DFT results

## tetragonal ZrPbO₄ in I4₁md, No. 109
MACE-MPA-0+D3(BJ) (machine-learned potential) results
volume: 14 Å³ per atom

## H2MnOCl2 in Pnma, N substituting for O, 1 in 8
r2SCAN meta-GGA results
lattice constant a: 9.000 Å
lattice constant b: 3.667 Å
lattice constant c: 11.56 Å
mean distance from the doped site to its 2 nearest neighbours: 1.022 Å
change in volume per atom: -0.496 %

## RuAgCu₂, (11-20) slab, slab thickness of about 8 Å
HISS results
density of states within about 0.2 eV of the Fermi level: 0.279 states/eV per atom
spin polarisation near the Fermi level: -6.55 %

## Ag4Zn2Al in Cmmm, Sn substituting for Al, 1 in 4
PET-OMAD-S (machine-learned potential) results
substitution energy: 0.4 eV